First-principles data

Calculations on the (001) face of Pt7ZnGe2 (#139) (slab: large) with r2SCAN yield an Ead of H using r²SCAN of -0.45 eV, an energy of adsorption of OOH (r²SCAN meta-GGA) of 3.25 eV and a r²SCAN adsorption energy difference ΔE_H − ΔE_OOH of -3.70 eV. With r2SCAN, we obtain for TiTa4B6 (#65) (remark: −1.22 eV on another face) an Ead of H using r²SCAN of -0.814 eV. Calculations on the (001) face of Pd5B (#12) (slab: large) with r2SCAN yield an Ead of H using r²SCAN of -0.47 eV, an Ead of O using r²SCAN of 1.37 eV and a r2SCAN adsorption energy of H relative to that of O of -1.83 eV. With r2SCAN, we obtain for Ca3Cu8Sn4 (#186) an Ead of H using r²SCAN of -0.649 eV. With r2SCAN, we obtain for the (103) face of ThCr2Si2-type BaPd2As2 an Ead of H using r²SCAN of 0.07 eV, an energy of adsorption of CO (r²SCAN meta-GGA) of -0.842 eV and a r²SCAN adsorption energy difference ΔE_H − ΔE_CO of 0.91 eV. Calculations on the (10-10) face of Ta3GaC2 (#194) with r2SCAN yield an Ead of H using r²SCAN of -0.249 eV. With r2SCAN, we obtain for the (0001) face of HfMnNi6 (#194) an Ead of H using r²SCAN of -0.90 eV, an energy of adsorption of CO (r²SCAN meta-GGA) of -2.205 eV and a r²SCAN adsorption energy difference ΔE_H − ΔE_CO of 1.30 eV. Calculations on the (0001) surface of LaAuGe (P63mc) (slab: large) with r2SCAN yield an Ead of H using r²SCAN of -1.01 eV. Calculations on the (110) face of Heusler Co2TiGa with r2SCAN yield an Ead of H using r²SCAN of -0.95 eV, an energy of adsorption of NH2 (r²SCAN meta-GGA) of -0.97 eV and a r²SCAN adsorption energy difference ΔE_H − ΔE_NH2 of 0.02 eV. With r2SCAN, we obtain for the (001) surface of HfTi3Sb2 (I4mm) an Ead of H using r²SCAN of -0.222 eV. With r2SCAN, we obtain for the (011) surface of CaRhAu (Imma) an Ead of H using r²SCAN of -0.71 eV, an energy of adsorption of CO (r²SCAN meta-GGA) of -2.888 eV and a r²SCAN adsorption energy difference ΔE_H − ΔE_CO of 2.18 eV. Calculations on the (001) face of post-perovskite CaIrO3 (slab: large) with r2SCAN yield an Ead of H using r²SCAN of -1.24 eV, an energy of adsorption of CH3 (r²SCAN meta-GGA) of -0.10 eV and a r²SCAN adsorption energy difference ΔE_H − ΔE_CH3 of -1.14 eV. With r2SCAN, we obtain for the (112) surface of ZrCuGeAs (P4/nmm) an Ead of H using r²SCAN of -0.73 eV, an Ead of Cl using r²SCAN of -1.94 eV and a r2SCAN adsorption energy of H relative to that of Cl of 1.21 eV. With r2SCAN, we obtain for the (001) face of Ba2Nb5O9 (#123) an Ead of H using r²SCAN of 0.03 eV. Calculations on the (110) face of LaAu4 (#139) with r2SCAN yield an Ead of H using r²SCAN of 0.074 eV, an energy of adsorption of CO (r²SCAN meta-GGA) of -0.63 eV and a r²SCAN adsorption energy difference ΔE_H − ΔE_CO of 0.71 eV. Calculations on the (114) surface of ZrPd2Al5 (I4/mmm) with r2SCAN yield an Ead of H using r²SCAN of -0.549 eV, an energy of adsorption of CO (r²SCAN meta-GGA) of -1.43 eV and a r²SCAN adsorption energy difference ΔE_H − ΔE_CO of 0.88 eV.